* electron-impact ion-pair formation from gas-phase IrF2 giving IrF⁺ and F⁻: ωB97M-V//ωB97X-D3(BJ) (remark: not checked against measurements) thermochemical threshold energy at 0 K 10.92 eV
* gas-phase dissociative electron attachment e⁻ + PMe2(NCO) → PMe2⁻ + NCO: ωB97M-V//ωB97X-D3(BJ) (remark: not checked against measurements) thermochemical threshold energy at 0 K 3.31 eV
* the gas-phase dissociative ionization e⁻ + CHClBr2 → CHBr2⁺ + Cl + 2 e⁻: ωB97M-V//ωB97X-D3(BJ) thermochemical threshold energy at 0 K 11.26 eV
* gas-phase ion-pair formation e⁻ + SiF2(NHtBu) → SiF2⁻ + NHtBu⁺ (rearranged) + e⁻: ωB97M-V//ωB97X-D3(BJ) (remark: not checked against measurements) thermochemical threshold energy at 0 K 6.87 eV
* gas-phase Cl⁺ formation via e⁻ + PCl → P + Cl⁺ + 2e⁻: r²SCAN-D4//ωB97X-D3(BJ) (remark: not checked against measurements) thermochemical threshold energy at 0 K 16.53 eV
* dissociative (e,2e) ionization of gas-phase Ir(CO)2 to CO⁺ and neutral Ir(CO): B2GP-PLYP-D3(BJ)//ωB97X-D3(BJ) (remark: not checked against measurements) thermochemical threshold energy at 0 K 16.12 eV
* gas-phase ion-pair formation e⁻ + BMe(OMe)2 → B(OMe)2⁺ + CH3⁻ + e⁻: PBE0-D3(BJ)//ωB97X-D3(BJ) (remark: not checked against measurements) thermochemical threshold energy at 0 K 10.56 eV
* dissociation of gas-phase FSO3H on electron capture into neutral O and a loose fragment complex of overall formula HOSFO⁻, parent molecule: fluorosulfonic acid: B2GP-PLYP-D3(BJ)//ωB97X-D3(BJ) (remark: not checked against measurements) thermochemical threshold energy at 0 K 1.97 eV
* ion-pair dissociation of gaseous MnCl into Mn⁺ and Cl⁻ by electron impact: B2GP-PLYP-D3(BJ)//ωB97X-D3(BJ) (remark: not checked against measurements) thermochemical threshold energy at 0 K 7.26 eV
* gas-phase dissociative ionization e⁻ + Me2NNH2 → (CH3)2NNH + H⁺ + 2 e⁻, parent molecule: 1,1-dimethylhydrazine: ωB97M-V//ωB97X-D3(BJ) thermochemical threshold energy at 0 K 16.82 eV
* gas-phase dissociative electron attachment e⁻ + MnMe → Mn + CH3⁻: B2GP-PLYP-D3(BJ)//ωB97X-D3(BJ) (remark: not checked against measurements; a ground state's spin is unsure) thermochemical threshold energy at 0 K 1.27 eV
* gas-phase dissociative ionization e⁻ + c-C4H2F4 → C4H2F3 (SMILES F[C]1C=CC1(F)F) + F⁺ + 2 e⁻, parent molecule: 3,3,4,4-tetrafluorocyclobutene: r²SCAN-D4//ωB97X-D3(BJ) thermochemical threshold energy at 0 K 22.20 eV
* the gas-phase dissociative ionization e⁻ + AlClBr → AlCl⁺ + Br + 2 e⁻: ωB97M-V//ωB97X-D3(BJ) (remark: not checked against measurements) thermochemical threshold energy at 0 K 11.39 eV
* gas-phase dissociative ionization e⁻ + Si(nPr)(OMe) → Si(nPr)⁺ + OCH3 + 2 e⁻: ωB97M-V//ωB97X-D3(BJ) (remark: not checked against measurements) thermochemical threshold energy at 0 K 11.14 eV
* gas-phase ion-pair formation e⁻ + BCl(NMe2) → BCl⁻ + NMe2⁺ + e⁻: PBE0-D3(BJ)//ωB97X-D3(BJ) (remark: not checked against measurements; a ground state's spin is unsure; the ion is taken intact, though it has a lower isomer) thermochemical threshold energy at 0 K 12.46 eV
* dissociative electron capture by gaseous ZnHCl to give ZnCl + H⁻: CCSD(T)//ωB97X-D3(BJ) (remark: not checked against measurements) thermochemical threshold energy at 0 K 2.71 eV
* gas-phase dissociative ionization e⁻ + As(OMe) → As⁺ + OCH3 + 2 e⁻: r²SCAN-D4//ωB97X-D3(BJ) (remark: not checked against measurements; an atom's spin-orbit lowering may be too small) thermochemical threshold energy at 0 K 12.62 eV
* the gas-phase dissociative ionization e⁻ + Si(allyl)H3 → Si(allyl)H2 + H⁺ + 2 e⁻: CCSD(T)//ωB97X-D3(BJ) (remark: not checked against measurements) thermochemical threshold energy at 0 K 17.63 eV
* the gas-phase dissociative ionization e⁻ + Hf(SiH3)Cl3 → HfCl3 + SiH3⁺ + 2 e⁻: CCSD(T)//ωB97X-D3(BJ) (remark: not checked against measurements) thermochemical threshold energy at 0 K 10.74 eV
* gas-phase dissociative electron attachment e⁻ + Si(tBu)Cl2 → SiCl2⁻ + tBu: CCSD(T)//ωB97X-D3(BJ) (remark: not checked against measurements) thermochemical threshold energy at 0 K 0.57 eV
* gas-phase dissociative electron attachment e⁻ + VO(OMe)3 → VO(OMe)2 + OCH3⁻: B2GP-PLYP-D3(BJ)//ωB97X-D3(BJ) (remark: not checked against measurements) thermochemical threshold energy at 0 K 2.59 eV
* dissociative (e,2e) ionization of gas-phase WO(NH2) to NH2⁺ and neutral WO: CCSD(T)//ωB97X-D3(BJ) (remark: not checked against measurements; a ground state's spin is unsure) thermochemical threshold energy at 0 K 14.89 eV
* electron-impact ion-pair formation from gas-phase CHF2CF2CH2F giving CHF2CFCH2F⁺ and F⁻, parent molecule: 1,1,2,2,3-pentafluoropropane: r²SCAN-D4//ωB97X-D3(BJ) (remark: not checked against measurements) thermochemical threshold energy at 0 K 10.31 eV
* dissociative attachment of a free electron to MoBr(CO) (gas phase, products Mo(CO)⁻ and Br): ωB97M-V//ωB97X-D3(BJ) (remark: not checked against measurements; a ground state's spin is unsure; spin-contaminated) thermochemical threshold energy at 0 K 3.36 eV
* gas-phase dissociative electron attachment e⁻ + SiMe3(NMe2) → SiMe2(NMe2)⁻ + CH3: r²SCAN-D4//ωB97X-D3(BJ) (remark: not checked against measurements) thermochemical threshold energy at 0 K 2.86 eV
* gas-phase EI fragmentation pathway HfCl4(OH2) + e⁻ → [HfCl4]⁺ + H2O + 2e⁻: B2GP-PLYP-D3(BJ)//ωB97X-D3(BJ) (remark: not checked against measurements) thermochemical threshold energy at 0 K 12.05 eV
* gas-phase ion-pair formation e⁻ + Mo(PhEt) → Mo⁻ + PhEt⁺ + e⁻, PhEt: ethylbenzene: PBE0-D3(BJ)//ωB97X-D3(BJ) (remark: not checked against measurements) thermochemical threshold energy at 0 K 9.15 eV
* gas-phase DI channel e⁻ + MoClI → 2e⁻ + MoI⁺ + Cl: ωB97M-V//ωB97X-D3(BJ) (remark: not checked against measurements) thermochemical threshold energy at 0 K 11.69 eV
* process SiH3I(g) + e⁻ → SiH3(g) + I⁺(g) + 2e⁻: ωB97M-V//ωB97X-D3(BJ) (remark: not checked against measurements) thermochemical threshold energy at 0 K 13.43 eV
* gas-phase dissociative electron attachment e⁻ + iPrNH2 → CH3CHNH2 + CH3⁻, parent molecule: isopropylamine: ωB97M-V//ωB97X-D3(BJ) (remark: not checked against measurements) thermochemical threshold energy at 0 K 3.42 eV
* gas-phase ion-pair formation e⁻ + AlMeI → AlI⁺ + CH3⁻ + e⁻: r²SCAN-D4//ωB97X-D3(BJ) (remark: not checked against measurements) thermochemical threshold energy at 0 K 10.28 eV
* the gas-phase dissociative electron attachment e⁻ + AcOtBu → (CH3)3COCO⁻ + CH3, parent molecule: tert-butyl acetate: ωB97M-V//ωB97X-D3(BJ) (remark: not checked against measurements) thermochemical threshold energy at 0 K 2.65 eV